[r²SCAN with spin–orbit coupling] antiperovskite AuCa₃N, relaxed using the r2SCAN functional: Sharvin conductance per unit area through the (001) plane = 0.219 ×10¹⁵ S/m², Sharvin conductance per unit area through the (110) plane = 0.267 ×10¹⁵ S/m², Sharvin conductance per unit area through the (111) plane = 0.291 ×10¹⁵ S/m²
[r²SCAN with spin–orbit coupling] Al₂Zn₂La (I4/mmm), relaxed using the r2SCAN functional: Sharvin conductance per unit area through the (001) plane = 0.357 ×10¹⁵ S/m², Sharvin conductance per unit area through the (100) plane = 0.477 ×10¹⁵ S/m², Sharvin conductance per unit area through the (110) plane = 0.445 ×10¹⁵ S/m², Sharvin conductance per unit area through the (101) plane = 0.470 ×10¹⁵ S/m², Sharvin conductance per unit area through the (111) plane = 0.442 ×10¹⁵ S/m²
[LAK] NiMo₃B₃ (Cmcm), crystal structure from r²SCAN, cell edges a, b, c in order of increasing length: Sharvin conductance per unit area through the (001) plane = 0.487 ×10¹⁵ S/m², Sharvin conductance per unit area through the (100) plane = 0.490 ×10¹⁵ S/m², Sharvin conductance per unit area through the (010) plane = 0.528 ×10¹⁵ S/m², Sharvin conductance per unit area through the (110) plane = 0.507 ×10¹⁵ S/m², Sharvin conductance per unit area through the (101) plane = 0.493 ×10¹⁵ S/m², Sharvin conductance per unit area through the (011) plane = 0.538 ×10¹⁵ S/m²
[HSE06] PdHfSi (Pnma), r2SCAN-optimized geometry with lattice parameters b < a < c (remark: its Fermi surface is small, so slight doping could change this greatly): Sharvin conductance per unit area through the (001) plane = 0.0338 ×10¹⁵ S/m², Sharvin conductance per unit area through the (100) plane = 0.0378 ×10¹⁵ S/m², Sharvin conductance per unit area through the (010) plane = 0.0516 ×10¹⁵ S/m², Sharvin conductance per unit area through the (110) plane = 0.0497 ×10¹⁵ S/m², Sharvin conductance per unit area through the (101) plane = 0.0357 ×10¹⁵ S/m², Sharvin conductance per unit area through the (011) plane = 0.0486 ×10¹⁵ S/m²
[HSE06] In₂IrSr (Cmcm), DFT-r2SCAN optimised structure, a_0 < c_0 < b_0: Sharvin conductance per unit area through the (001) plane = 0.464 ×10¹⁵ S/m², Sharvin conductance per unit area through the (100) plane = 0.518 ×10¹⁵ S/m², Sharvin conductance per unit area through the (010) plane = 0.262 ×10¹⁵ S/m², Sharvin conductance per unit area through the (110) plane = 0.495 ×10¹⁵ S/m², Sharvin conductance per unit area through the (101) plane = 0.507 ×10¹⁵ S/m², Sharvin conductance per unit area through the (011) plane = 0.425 ×10¹⁵ S/m²
[r²SCAN] CsCl-type HgCa (Pm-3m), relaxed using the r2SCAN functional: Sharvin conductance per unit area through the (001) plane = 0.606 ×10¹⁵ S/m², Sharvin conductance per unit area through the (110) plane = 0.726 ×10¹⁵ S/m², Sharvin conductance per unit area through the (111) plane = 0.793 ×10¹⁵ S/m²
[HSE06] InMgLi₂ (Fm-3m) (remark: not checked against measurements): Sharvin conductance per unit area through the (001) plane = 0.621 ×10¹⁵ S/m², Sharvin conductance per unit area through the (110) plane = 0.644 ×10¹⁵ S/m², Sharvin conductance per unit area through the (111) plane = 0.668 ×10¹⁵ S/m², mean ballistic G/A, averaged over all planes = 0.647 ×10¹⁵ S/m²
[r²SCAN with spin–orbit coupling] Sn₃NiSr (I4mm), relaxed using the r2SCAN functional: Sharvin conductance per unit area through the (001) plane = 0.305 ×10¹⁵ S/m², Sharvin conductance per unit area through the (100) plane = 0.369 ×10¹⁵ S/m², Sharvin conductance per unit area through the (110) plane = 0.366 ×10¹⁵ S/m², Sharvin conductance per unit area through the (101) plane = 0.369 ×10¹⁵ S/m², Sharvin conductance per unit area through the (111) plane = 0.368 ×10¹⁵ S/m²
[HSE06] Ni₂B (I4/mcm) (remark: not checked against measurements; this method has a lower state, which isn't used): Sharvin conductance per unit area through the (001) plane = 1.07 ×10¹⁵ S/m², Sharvin conductance per unit area through the (100) plane = 0.835 ×10¹⁵ S/m², Sharvin conductance per unit area through the (110) plane = 0.896 ×10¹⁵ S/m², Sharvin conductance per unit area through the (101) plane = 1.03 ×10¹⁵ S/m², Sharvin conductance per unit area through the (111) plane = 1.02 ×10¹⁵ S/m², mean ballistic G/A, averaged over all planes = 0.969 ×10¹⁵ S/m²
[LAK] Ti₆Ge₅ (Ibam), structure optimized with r2SCAN, axes chosen so that b > a > c: Sharvin conductance per unit area through the (001) plane = 0.442 ×10¹⁵ S/m², Sharvin conductance per unit area through the (100) plane = 0.307 ×10¹⁵ S/m², Sharvin conductance per unit area through the (010) plane = 0.213 ×10¹⁵ S/m², Sharvin conductance per unit area through the (110) plane = 0.297 ×10¹⁵ S/m², Sharvin conductance per unit area through the (101) plane = 0.414 ×10¹⁵ S/m², Sharvin conductance per unit area through the (011) plane = 0.432 ×10¹⁵ S/m²
[LAK] CaPtAl (Pnma), r2SCAN structure, axes b < a < c: Sharvin conductance per unit area through the (111) plane = 0.544 ×10¹⁵ S/m²
[LAK] CsCl-type TlCa (Pm-3m), relaxed using the r2SCAN functional: Sharvin conductance per unit area through the (001) plane = 0.528 ×10¹⁵ S/m², Sharvin conductance per unit area through the (110) plane = 0.648 ×10¹⁵ S/m², Sharvin conductance per unit area through the (111) plane = 0.718 ×10¹⁵ S/m²
[r²SCAN with spin–orbit coupling] Pb₂Rh (I4/mcm), relaxed using the r2SCAN functional: Sharvin conductance per unit area through the (001) plane = 0.363 ×10¹⁵ S/m², Sharvin conductance per unit area through the (100) plane = 0.396 ×10¹⁵ S/m², Sharvin conductance per unit area through the (110) plane = 0.407 ×10¹⁵ S/m², Sharvin conductance per unit area through the (101) plane = 0.382 ×10¹⁵ S/m², Sharvin conductance per unit area through the (111) plane = 0.385 ×10¹⁵ S/m²
[r²SCAN with spin–orbit coupling] L12 Pd₃La (Pm-3m), relaxed using the r2SCAN functional: Sharvin conductance per unit area through the (001) plane = 0.355 ×10¹⁵ S/m², Sharvin conductance per unit area through the (110) plane = 0.394 ×10¹⁵ S/m², Sharvin conductance per unit area through the (111) plane = 0.419 ×10¹⁵ S/m²
[PBEsol] Ru₂YP₂ (I4/mmm), relaxed using the r2SCAN functional: Sharvin conductance per unit area through the (001) plane = 0.571 ×10¹⁵ S/m², Sharvin conductance per unit area through the (100) plane = 0.419 ×10¹⁵ S/m², Sharvin conductance per unit area through the (110) plane = 0.399 ×10¹⁵ S/m², Sharvin conductance per unit area through the (101) plane = 0.452 ×10¹⁵ S/m², Sharvin conductance per unit area through the (111) plane = 0.429 ×10¹⁵ S/m²
[PBEsol] Ga₁₂NiLu₄ (Im-3m), relaxed using the r2SCAN functional: Sharvin conductance per unit area through the (001) plane = 0.224 ×10¹⁵ S/m², Sharvin conductance per unit area through the (110) plane = 0.225 ×10¹⁵ S/m², Sharvin conductance per unit area through the (111) plane = 0.229 ×10¹⁵ S/m²
[r²SCAN] Ni₄La₃Si₄ (Immm), crystal structure from r²SCAN, cell edges a, b, c in order of increasing length: Sharvin conductance per unit area through the (111) plane = 0.511 ×10¹⁵ S/m²
[r²SCAN with spin–orbit coupling] HfIr3 (Pm-3m), r2SCAN structure: Sharvin conductance per unit area through the (001) plane = 0.845 ×10¹⁵ S/m², Sharvin conductance per unit area through the (110) plane = 0.825 ×10¹⁵ S/m², Sharvin conductance per unit area through the (111) plane = 0.828 ×10¹⁵ S/m²
[LAK] Al₃La₂Ge₄ (Cmce), DFT-r2SCAN optimised structure, a_0 < c_0 < b_0: Sharvin conductance per unit area through the (111) plane = 0.314 ×10¹⁵ S/m²
[LAK] Cs2Cu5Se4 (Cmcm), r2SCAN structure, axes a < c < b: Sharvin conductance per unit area through the (111) plane = 0.252 ×10¹⁵ S/m²
[r²SCAN with spin–orbit coupling] In₂IrLa (Cmcm), DFT-r2SCAN optimised structure, a_0 < c_0 < b_0: Sharvin conductance per unit area through the (111) plane = 0.373 ×10¹⁵ S/m²
[LAK] NiTaAs (Pnma), r2SCAN-optimized geometry with lattice parameters b < a < c: Sharvin conductance per unit area through the (111) plane = 0.153 ×10¹⁵ S/m²
[HSE06] RhNb (Pmma), crystal structure from r²SCAN, cell edges b, c, a in order of increasing length: Sharvin conductance per unit area through the (001) plane = 0.871 ×10¹⁵ S/m², Sharvin conductance per unit area through the (100) plane = 0.651 ×10¹⁵ S/m², Sharvin conductance per unit area through the (010) plane = 0.949 ×10¹⁵ S/m², Sharvin conductance per unit area through the (110) plane = 0.955 ×10¹⁵ S/m², Sharvin conductance per unit area through the (101) plane = 0.858 ×10¹⁵ S/m², Sharvin conductance per unit area through the (011) plane = 1.00 ×10¹⁵ S/m²
[LAK] P-AlTi₃C, relaxed using the r2SCAN functional (remark: the lattice has imaginary phonons at 295 K in one or more functionals): Sharvin conductance per unit area through the (001) plane = 0.479 ×10¹⁵ S/m², Sharvin conductance per unit area through the (110) plane = 0.438 ×10¹⁵ S/m², Sharvin conductance per unit area through the (111) plane = 0.442 ×10¹⁵ S/m²